Calculated properties

An O atom (of a hydroxyl; neighbours Ga at 1.87 Å (which has 4 O), In at 2.21 Å (6 O); H at 0.991 Å; 0.99 Å from the defect) at interstitial H (charge +1; as a hydroxyl; nearest metals Ga at 2.4 Å, Ga at 2.5 Å, In at 2.5 Å, In at 2.6 Å and Zn at 3.3 Å) in amorphous InGaZnO$_4$ (a-InGaZnO$_4$) (broadened by 1 eV, energy scale aligned to the experimental peak of ZnO) was studied in r2SCAN with half a core hole (remark: not checked against measurements; a learned potential made the glass), where its peak cross-section of the O K-edge absorption (1st of 2 peaks) equals 0.88 Mb and its peak cross-section of the O K-edge absorption (2nd of 2 peaks) equals 1.39 Mb. Within r2SCAN with half a core hole, an O atom (neighbours Ga at 1.86 Å (which has 4 O), Zn at 1.93 Å (4 O), In at 2.28 Å (5 O), In at 2.63 Å (4 O); 2.73 Å from the defect) at an O vacancy (charge 0; the missing O was bonded to 2 In and 2 Zn; nearest metals In at 1.8 Å, In at 2.2 Å, Zn at 2.4 Å, Zn at 3.0 Å and Zn at 3.4 Å) in amorphous In-Ga-Zn oxide (In:Ga:Zn = 1:1:4) (1 eV broadening, energy scale calibrated to ZnO's measured peak) (remark: not checked against measurements; a learned potential made the glass; it may ionize in a larger cell) is found to have a peak cross-section of the O K-edge absorption (1st of 2 peaks) of 1.37 Mb and a peak cross-section of the O K-edge absorption (2nd of 2 peaks) of 0.45 Mb. Within r2SCAN with half a core hole, an O atom (neighbours Ga at 1.82 Å (which has 4 O), In at 2.18 Å (6 O), In at 2.21 Å (6 O); 2.76 Å from the defect) at an O vacancy (charge 0; the missing O was bonded to 2 In and 1 Zn; nearest metals In at 1.4 Å, In at 2.1 Å, Zn at 2.2 Å, In at 3.2 Å and Zn at 3.3 Å) in In-Ga-Zn oxide (amorphous, 5:1:3 metal atomic ratio) (broadened by 1 eV, energy scale aligned to the experimental peak of ZnO) (remark: not checked against measurements; a learned potential made the glass) is found to have a peak cross-section of the O K-edge absorption (1st of 3 peaks) of 1.58 Mb, a peak cross-section of the O K-edge absorption (2nd of 3 peaks) of 0.88 Mb and a peak cross-section of the O K-edge absorption (3rd of 3 peaks) of 0.36 Mb. Within r2SCAN with half a core hole, the mean spectrum of 8 random O atoms in In-Ga-Zn oxide (amorphous, 10:1:1 metal atomic ratio) (non-defective cell, melt-quench realization 4, spectrum broadened by 1 eV, photon energies calibrated using the experimental ZnO peak) (remark: not checked against measurements; a learned potential made the glass) is found to have a peak cross-section of the O K-edge absorption (1st of 2 peaks) of 1.01 Mb and a peak cross-section of the O K-edge absorption (2nd of 2 peaks) of 0.81 Mb. Within r2SCAN with half a core hole, an O atom (neighbours Ga at 1.84 Å (which has 4 O), Ga at 1.89 Å (5 O), Zn at 1.92 Å (5 O)) in amorphous In-Ga-Zn oxide (In:Ga:Zn = 1:1:2) (defect-free, quenched sample 2, 1 eV broadening, energy scale calibrated to ZnO's measured peak) (remark: not checked against measurements; a learned potential made the glass) is found to have a peak cross-section of the O K-edge absorption (1st of 2 peaks) of 0.93 Mb and a peak cross-section of the O K-edge absorption (2nd of 2 peaks) of 1.36 Mb. An O atom (neighbours In at 2.09 Å (which has 4 O), Zn at 2.22 Å (5 O), In at 2.22 Å (5 O), In at 2.28 Å (6 O)) in In-Ga-Zn oxide (amorphous, 4:1:1 metal atomic ratio) (non-defective cell, melt-quench realization 4, spectrum broadened by 1 eV, photon energies calibrated using the experimental ZnO peak) was studied in r2SCAN with a full core hole (remark: not checked against measurements; a learned potential made the glass), where its peak cross-section of the O K-edge absorption (1st of 2 peaks) equals 1.21 Mb and its peak cross-section of the O K-edge absorption (2nd of 2 peaks) equals 0.33 Mb. Within r2SCAN with a full core hole, an O atom (neighbours Ga at 1.78 Å (which has 4 O), Ga at 1.80 Å (4 O), Zn at 2.16 Å (5 O)) in In-Ga-Zn oxide (amorphous, 1:3:6 metal atomic ratio) (non-defective cell, melt-quench realization 2, spectrum broadened by 1 eV, photon energies calibrated using the experimental ZnO peak) (remark: not checked against measurements; a learned potential made the glass) is found to have a peak cross-section of the O K-edge absorption (1st of 4 peaks) of 0.87 Mb, a peak cross-section of the O K-edge absorption (2nd of 4 peaks) of 1.00 Mb, a peak cross-section of the O K-edge absorption (3rd of 4 peaks) of 0.83 Mb and a peak cross-section of the O K-edge absorption (4th of 4 peaks) of 0.49 Mb. Within LAK with a full core hole on r2SCAN geometries, an O atom (neighbours In at 2.07 Å (which has 5 O), In at 2.10 Å (5 O), In at 2.24 Å (6 O), In at 2.33 Å (6 O)) in In-Ga-Zn oxide (amorphous, 3:1:1 metal atomic ratio) (non-defective cell, melt-quench realization 1, spectrum broadened by 1 eV, photon energies calibrated using the experimental ZnO peak) (remark: not checked against measurements; a learned potential made the glass) is found to have a peak cross-section of the O K-edge absorption (1st of 2 peaks) of 1.07 Mb and a peak cross-section of the O K-edge absorption (2nd of 2 peaks) of 0.61 Mb. Within LAK with a full core hole on r2SCAN geometries, an O atom (of a hydroxyl; neighbours Zn at 2.03 Å (which has 4 O), In at 2.25 Å (6 O), In at 2.33 Å (6 O); H at 0.971 Å; 0.97 Å from the defect) at interstitial H (charge +1; as a hydroxyl; nearest metals Zn at 2.4 Å, Zn at 2.6 Å, In at 2.7 Å, In at 2.9 Å and Zn at 3.0 Å) in In-Ga-Zn oxide (amorphous, 5:1:6 metal atomic ratio) (broadened by 1 eV, energy scale aligned to the experimental peak of ZnO) (remark: not checked against measurements; a learned potential made the glass) is found to have a peak cross-section of the O K-edge absorption (1st of 2 peaks) of 1.53 Mb and a peak cross-section of the O K-edge absorption (2nd of 2 peaks) of 0.87 Mb. An O atom (neighbours Ga at 1.82 Å (which has 4 O), Ga at 1.91 Å (5 O), Ga at 1.93 Å (5 O); 2.64 Å from the defect) at an O vacancy (charge +2; the missing O was bonded to 3 Ga; nearest metals Ga at 2.6 Å, Ga at 2.8 Å, Ga at 2.8 Å, Ga at 3.0 Å and Ga at 3.2 Å) in amorphous Ga$_2$O$_3$ (a-Ga$_2$O$_3$) (broadened by 1 eV, energy scale aligned to the experimental peak of ZnO) was studied in LAK with a full core hole on r2SCAN geometries (remark: not checked against measurements; a learned potential made the glass), where its peak cross-section of the O K-edge absorption (1st of 3 peaks) equals 1.54 Mb, its peak cross-section of the O K-edge absorption (2nd of 3 peaks) equals 0.58 Mb and its peak cross-section of the O K-edge absorption (3rd of 3 peaks) equals 0.60 Mb. An O atom (neighbours In at 2.16 Å (which has 5 O), In at 2.17 Å (6 O), In at 2.20 Å (6 O), In at 2.26 Å (6 O)) in In-Ga-Zn oxide (amorphous, 4:2:3 metal atomic ratio) (non-defective cell, melt-quench realization 2, spectrum broadened by 1 eV, photon energies calibrated using the experimental ZnO peak) was studied in r2SCAN with a full core hole (remark: not checked against measurements; a learned potential made the glass), where its peak cross-section of the O K-edge absorption (1st of 2 peaks) equals 0.97 Mb and its peak cross-section of the O K-edge absorption (2nd of 2 peaks) equals 0.81 Mb. An O atom (neighbours In at 2.04 Å (which has 5 O), In at 2.24 Å (5 O), In at 2.26 Å (6 O), In at 2.29 Å (7 O); 2.7 Å from the defect) at an O vacancy (charge 0; the missing O was bonded to 4 In; nearest metals In at 1.6 Å, In at 1.8 Å, In at 2.4 Å, In at 2.5 Å and In at 3.7 Å) in amorphous In2O3 (1 eV broadening, energy scale calibrated to ZnO's measured peak) was studied in LAK with a full core hole on r2SCAN geometries (remark: not checked against measurements; a learned potential made the glass), where its peak cross-section of the O K-edge absorption (1st of 4 peaks) equals 0.96 Mb, its peak cross-section of the O K-edge absorption (2nd of 4 peaks) equals 0.66 Mb, its peak cross-section of the O K-edge absorption (3rd of 4 peaks) equals 0.61 Mb and its peak cross-section of the O K-edge absorption (4th of 4 peaks) equals 0.42 Mb.